First-principles data

When the gas-phase dissociative ionization e⁻ + Nb(OH) → Nb + OH⁺ + 2 e⁻ is calculated with PBE0-D3(BJ)//ωB97X-D3(BJ) (remark: not checked against measurements), the thermochemical threshold at 0 K is 17.54 eV.
When a surface Al atom (bonded to 3 N, and to F of the adsorbate; 0.1 Å above the adsorbate-free surface's top heavy atom) beside reacted CF2 (split into CF (on Al and N) and F (on Al)) on clean AlN(10-10) slab (surface coverage 1.08 nm⁻²) is calculated with r2SCAN+rVV10 (remark: other products may be lower), the shortest Al–N bond length is 1.92 Å, the longest Al–N bond is 1.93 Å and the Al–F bond length to the adsorbate is 1.66 Å.
We ran HISS on H interstitial in amorphous In-Ga-Zn-O (In:Ga:Zn = 3:2:1) (site average) (remark: a learned potential made the glass; not checked against measurements; in r2SCAN it would probably ionise first at some sites) and found that its minimum single-hop migration barrier of H among metal sites, q = -1 is 0.85 eV.
When gaseous Hf(MeCp)(NMe2)2 (name: bis(dimethylamido)(methylcyclopentadienyl)hafnium) is calculated with PBE0-D3(BJ)//ωB97X-D3(BJ) (remark: not checked against measurements), the ionisation energy (vertical) is 5.40 eV and the AIE is 5.15 eV.
When the O interstitial solute at the 64° (8 -9 1 12)/(3 2 -5 -18) asymmetric GB in hcp-Ru (ML-potential energy ranking 12 of 159 (1 = lowest energy), solute loading 0.8 atoms per nm²) is calculated with LAK + Landauer transport (remark: the same calculation in r2SCAN missed its lab check on pure metals' clean boundaries; the solute changed the boundary's structure), the RA_doped − RA_clean is 0.048 fΩ m², the RA is 0.746 fΩ m², the mean probability of electron backscattering into the (8 -9 1 12) grain for incidence from that grain is 55.5 %, the mean probability of electron backscattering into the (3 2 -5 -18) grain for incidence from that grain is 57.3 % and the areal Landauer conductance is 0.7556 ×10¹⁵ S/m².
We ran ωB97M-V//ωB97X-D3(BJ) on gaseous ScS⁺ (cation of: scandium monosulfide) and found that its lowest-energy spin multiplicity is 1.
We ran RPBE on a Cu adatom on Al(110) (remark: the same calculation in r2SCAN+rVV10 missed its lab check on barriers; the adatom is metastable, as it's lower once it enters or rearranges the surface) and found that its lowest-barrier direction's hop activation energy is 0.483 eV, its ΔE$_{hop}$, second easiest direction is 1.037 eV and its E$_{exch}$, barrier for swapping with a top-layer atom is 0.446 eV.
When subsurface H interstitial in Mo(110) (10.7 H/nm² adlayer (6 per cell), weakest-bound atom placed in its most stable position at most 2.15 Å beneath the surface, all others adsorbed) is calculated with rev-vdW-DF2, the largest atomic displacement in the host lattice caused by all the cell's hydrogen atoms together is 0.18 Å and the elastic energy stored in the cell's host lattice by all its hydrogen atoms is 0.45 eV.
When a near-interface Ge dangling bond with three Ge back-bonds at GeO$_2$/Ge(001) (0.9 Å into the Ge from interface 1, total charge 0, reaction: Ge• + H2 → Ge-H + H) is calculated with HSE06 (remark: one path at one site in one model; not checked against measurements), the ΔE$_{IS}$ vs. DB⁰ + H$_2$(g) is 0.15 eV, the TS energy referenced to the separated reactants, neutral dangling bond and gas-phase H$_2$ is 1.62 eV, the E$_{FS}$ relative to neutral DB + H$_2$(g) is 1.58 eV and the energy of the separated products relative to the separated reactants is 1.50 eV.
When YPd (Cmcm) ((011) top surface, current in that plane and perpendicular to [100], single crystal with fully diffuse surfaces) is calculated with r2SCAN + a Boltzmann size-effect model (remark: not checked against measurements; its bulk resistivity comes from a calculation that missed its lab check), the resistivity of a 5 nm wide square wire at 295 K is 71.5 uOhm cm, the resistivity of a 10 nm wide square wire at 295 K is 46.7 uOhm cm and the resistivity of a 20 nm wide square wire at 295 K is 34.7 uOhm cm.
When a surface Co atom (bonded to 6 Si, and to C of the adsorbate; 0.5 Å below the adsorbate-free surface's top heavy atom) beside reacted CF2 (split into CF (on Co and Si) and F (on Si)) on bare CoSi2(111), ending in a Si-Co-Si trilayer (coverage 0.91 per nm²) is calculated with PBEsol ΔSCF on r2SCAN+rVV10 geometries (remark: its lab check passed, but had no case like this; its calibration, in a metal, may not carry over; other products may be lower), the binding energy E$_b$ of the cobalt 2p3/2 level with respect to the Fermi energy after calibration to one experimental line is 778.32 eV.
We ran ωB97M-V//ωB97X-D3(BJ) on the electron-impact fragmentation of CClI$_3$ gas into the cation CI$_3$⁺ and the atomic anion Cl⁻ (remark: not checked against measurements) and found that its thermochemical threshold at 0 K is 6.79 eV.
When the gas-phase electron-impact dissociative ionization CrO$_2$(OH)$_2$ + e⁻ → OH⁺ + CrO$_2$(OH) + 2e⁻ is calculated with B2GP-PLYP-D3(BJ)//ωB97X-D3(BJ) (remark: not checked against measurements; the double hybrid and the other functionals disagree; spin-contaminated), the thermochemical threshold at 0 K is 19.15 eV.
When a free-standing rock-salt (Fm-3m) MgO(100) slab with 8 cation layers (cell: 2×2, cell area: 35 Å², H$_2$O uptake: 2 per face per cell) is calculated with r2SCAN+rVV10 (remark: not checked against measurements), the (d_1,2 − d$_{bulk}$)/d$_{bulk}$ for cation planes numbered from the surface (mean over both sides of the slab) is -0.5 %, the (d_2,3 − d$_{bulk}$)/d$_{bulk}$ for cation planes numbered from the surface (mean over both sides of the slab) is 0.1 %, the (d_3,4 − d$_{bulk}$)/d$_{bulk}$ for cation planes numbered from the surface (mean over both sides of the slab) is 0.0 % and the (d_4,5 − d$_{bulk}$)/d$_{bulk}$ for cation planes numbered from the surface (mean over both sides of the slab) is -0.1 %.
When NH$_3$ adsorbed on CsCl-type RuSi(110) with Ru/Si termination is calculated with RPBE//rev-vdW-DF2 (remark: the same calculation in rev-vdW-DF2 missed its lab check on binding energies), the G$_{ads}$ (harmonic), 10 Pa, 200 °C is 0.62 eV, the G$_{ads}$ (harmonic), 10 Pa, 300 °C is 0.84 eV and the G$_{ads}$ (harmonic), 10 Pa, 400 °C is 1.05 eV.
When the electron-impact fragmentation of GeF$_2$(NH$_2$) gas into the cation GeF(NH$_2$)⁺ and the atomic anion F⁻ is calculated with B2GP-PLYP-D3(BJ)//ωB97X-D3(BJ) (remark: not checked against measurements), the thermochemical threshold at 0 K is 9.40 eV.
We ran binary-encounter-Bethe (BEB) theory on Hartree-Fock orbitals with an ωB97M-V threshold on gaseous EtOH (name: ethanol) (remark: not checked against measurements) and found that its total electron impact ionisation cross-section at 100 eV is 7.21 Å², its total electron impact ionisation cross-section at 200 eV is 5.91 Å², its total electron impact ionisation cross-section at 500 eV is 3.55 Å² and its total electron impact ionisation cross-section at 1000 eV is 2.17 Å².
When the product complex of the gas-phase reaction Hf(CH3O)3Cp + HOSiH2OSiH2OH → Hf(OSiH2OSiH2OH)(CH3O)2Cp + CH3OH (singlet; path: direct proton transfer from the second OH; second reactant: a molecular model of a pair of neighbouring silanols; surface modeled: silica) is calculated with ωB97M-V//ωB97X-D3(BJ) (remark: not checked against measurements), the enthalpy minus the summed enthalpies of the isolated reactants, all at 298 K is -103.4 kJ mol⁻¹.
We ran rev-vdW-DF2//r2SCAN+rVV10 on the reaction HfCpCl3 → Hf(C5H5)Cl2* + Cl* (HfCpCl3 = trichloro(cyclopentadienyl)hafnium) at a full inhibitor layer of acetylacetone (enol) (bound by Hacac → C5H7O2* + ½ H2; 2.7 per nm²), less one molecule per cell, on bare W(110) (1.48 nm² cell) (remark: not checked against measurements) and found that its TS energy relative to separated reactants is -1.84 eV, its reaction barrier from the adsorbed state is 0.34 eV and its reaction energy from the separated reactants to the adsorbed products is -2.00 eV.
We ran CCSD(T)//PBE0-D3(BJ) on the gas-phase reaction S(NMe2) → S + NMe2 (remark: not checked against measurements) and found that its bond dissociation energy at 298 K (as an enthalpy) is 304.3 kJ mol⁻¹.
When S_Cu at the (112)[1-10] symmetric tilt grain boundary in θ-CuAl$_2$ (0.83 nm² per solute atom) is calculated with r2SCAN (remark: not checked against measurements; the fracture surfaces are metastable), the solute-induced change in the work of separation per solute atom in the Rice-Wang model, lowest-energy site on either fracture surface (negative = embrittling) is -2.70 eV, the change in work of separation per unit area (solute at its most stable site on either fracture surface) is -0.52 J m⁻² and the surface segregation energy from a substitutional site in bulk CuAl$_2$, solute at its most stable site on either fracture surface (negative if bound) is -3.69 eV.
We ran HSE06 on r2SCAN geometries on a Ga atom (bonded to 4 O; 2.83 Å from the defect) at an O vacancy (charge +2; the missing O was bonded to 2 Ga and 1 Zn; nearest metals Zn at 2.1 Å, Ga at 2.3 Å, Ga at 2.8 Å, Zn at 3.1 Å and In at 3.1 Å) in In-Ga-Zn oxide (amorphous, 2:1:2 metal atomic ratio) (remark: such values missed their lab check; a learned potential made the glass) and found that its gallium-71 quadrupolar coupling C_Q is 29.4 MHz.
When the reaction O-[C3H7Cl2Si]* + HfCp(NMe2)3 → O-Hf(C5H5)(NMe2)2* + [C3H7Cl2Si]NMe2* (HfCp(NMe2)3 = (cyclopentadienyl)tris(dimethylamido)hafnium) at a full inhibitor layer of trichloro(propyl)silane (bound by Si(nPr)Cl3 + H* → SiC3H7Cl2* + HCl; 2.5 per nm²), less one molecule per cell, on amorphous HfO2 with 6.7 OH per nm² (1.19 nm² cell) is calculated with HSE06-D3(BJ)//r2SCAN+rVV10 (remark: not checked against measurements; one patch of a glass that a learned potential made), the TS energy relative to separated reactants is 0.96 eV and the reaction barrier from the adsorbed state is 2.21 eV.
We ran HSE06 on r2SCAN+rVV10 geometries on polar orthorhombic (Pca21) HfO2 with Y on 12.5% of the cation sites and Nb on 12.5% of the cation sites (stress-free, one quasi-random Hf24Y4Nb4O64 cell, uniform polarization reversal with oxygen crossing the cation planes, through Pbcm) and found that its calculated energy gap (at the transition state) is 4.5 eV.
We ran r2SCAN ΔSCF on an O atom (of a hydroxyl; neighbours In at 2.12 Å (which has 6 O), Zn at 2.13 Å (5 O), In at 2.31 Å (6 O); H at 0.973 Å; 0.97 Å from the defect) at interstitial H (charge -1; as a hydroxyl; nearest metals In at 2.5 Å, Zn at 2.6 Å, In at 2.7 Å, In at 2.7 Å and In at 3.0 Å) in amorphous In-Ga-Zn oxide (In:Ga:Zn = 4:1:1) (remark: a learned potential made the glass; it may ionize in a larger cell; metals trap two of the electrons, and in HSE06 such forms are almost never as stable as charge +1; without the cell's charged background, about 0.2 eV higher per unit of positive charge) and found that its ΔBE(O 1s) relative to the O mean in the defect-free film is 0.94 eV.
When substitutional N at the O site in amorphous In$_2$O$_3$ (at an O site with original In–O bond lengths of 2.17, 2.18, 2.29 and 2.37 Å) is calculated with HSE06 (remark: a learned potential made the glass; not checked against measurements, and a related check on crystals missed; one site in one model), the (+/-) transition level above the valence band is 2.19 eV.
We ran r2SCAN on an O atom (bonded to 2 Ga and 1 Zn; 2.53 Å from the defect) at an O vacancy holding one H (charge -1; as H on metal; the missing O was bonded to 2 Ga and 2 Zn; nearest metals Ga at 1.5 Å, Ga at 1.6 Å, Zn at 1.9 Å, Zn at 2.4 Å and Zn at 2.9 Å) in Ga-Zn-O in the amorphous phase (Ga:Zn at. ratio 1:1) (remark: such values missed their lab check; a learned potential made the glass; metals trap two of the electrons, and in HSE06 such forms are almost never as stable as charge +1) and found that its C_Q(¹⁷O) is 5.60 MHz and its EFG tensor asymmetry is 0.60.
When the gas-phase reaction ZrCl(NMe2)3 → ZrCl(NMe2)2 + NMe2 is calculated with PBE0-D3(BJ), the interatomic distance from zirconium to the nitrogen atom of the leaving ligand in the reactant is 2.021 Å, the total WMBO to the leaving ligand is 1.03, the relaxed force constant of the dissociating bond is 305 N/m, the Bader fragment charge of the leaving ligand before dissociation is -0.55 e and the unrelaxed electronic dissociation energy is 402 kJ mol⁻¹.
We ran RPBE//rev-vdW-DF2 on NiI adsorbed on Ni/Si-terminated NiSi(010) (axes b < a < c) (remark: the same calculation in rev-vdW-DF2 missed its lab check) and found that its formation energy relative to Ni(s), HI(g) and H$_2$(g) is -1.75 eV.
We ran PBEsol on Hf$_{0.5}$Zr$_{0.5}$O$_2$:Sc (Pca2₁, 6.25% cation-site substitution, 1.56% of O sites vacant for charge balance) ((111) film, +1% biaxial strain, one Hf$_{15}$Zr$_{15}$Sc$_2$O$_{63}$ SQS) (remark: not checked against measurements) and found that its lattice parameter a is 5.252 Å, its lattice constant b is 5.050 Å and its cell length c is 5.090 Å.
When an unsupported 6-cation-layer ZrO$_2$ (001) slab cleaved from the tetragonal P42/nmc phase ((a, b, c) = (3.6, 3.6, 5.2) Å for indexing, 2:1 F-for-O exchange on both faces, 2 O replaced per face per 26 Å² cell) is calculated with r2SCAN+rVV10 (remark: not checked against measurements; it may have no barrier to the lower form; only metastable), the separation of cation layers 1 and 2 (layer 1 at the face with the higher vacuum level) is 2.789 Å, the separation of cation layers 2 and 3 (layer 1 at the face with the higher vacuum level) is 2.552 Å, the separation of cation layers 3 and 4 (layer 1 at the face with the higher vacuum level) is 2.558 Å, the separation of cation layers 4 and 5 (layer 1 at the face with the higher vacuum level) is 2.558 Å and the separation of cation layers 5 and 6 (layer 1 at the face with the higher vacuum level) is 2.788 Å.
When the reaction Mo(CO)6 → Mo(CO)5* + CO on TiN(111), with a full layer of F in the places of the next N (0.93 nm² cell) is calculated with rev-vdW-DF2//r2SCAN+rVV10 (remark: r2SCAN+rVV10 missed its lab check on barriers; the saddle may be that of another motion), the reaction barrier from the adsorbed state is 1.61 eV and the TS energy relative to separated reactants is 1.30 eV.